Computed values

GGA-PBEsol run on Lu2SnO [P4/nmm, no. 129], [110] axis strained uniaxially by +4.5% finished: mean density of states in a window of roughly ±0.2 eV centred on E_F = 0.165 states/eV per atom, strain energy = 22.71 meV atom⁻¹, uniaxial stress (tension positive) = 7.901 GPa
r²SCAN+rVV10 run on VMoCo8 [P4/m, no. 83] (remark: doubtful) finished: mean density of states in a window of roughly ±0.2 eV centred on E_F = 0.723 states/eV per atom, spin polarization near E_F = -57.78 %, largest on-site spin moment = 1.730 Bohr magnetons
HSE12 run on Cu4Si [I4/m, no. 87], [110] axis strained uniaxially by +1% finished: mean density of states in a window of roughly ±0.2 eV centred on E_F = 0.163 states/eV per atom
AFQMC run on B2 MgO finished: atomization energy per atom = 4.335 eV atom⁻¹ [experiment: MgO (Fm-3m): cohesive energy 5.182 eV per atom (not a direct heat of vaporisation)]
HISS run on Mg4Pt2PdZn [R-3m, no. 166] finished: mean density of states in a window of roughly ±0.2 eV centred on E_F = 0.264 states/eV per atom
HSE run on YCu2As2 [P-3m1] finished: mean density of states in a window of roughly ±0.2 eV centred on E_F = 0.355 states/eV per atom
PET-OMat-S+D3(BJ) (machine-learned potential) run on C4H3BrN2 [P21/c, no. 14], P = 4 GPa finished: lowest ω_opt(Γ) (< 0 if imaginary) = -57.07 cm-1
GGA-PBEsol run on Mn4Ni5 [I4/mmm, no. 139], under biaxial strain of +1.5% in the (001) plane (remark: not the ground state) finished: volume = 11.3 Å³/atom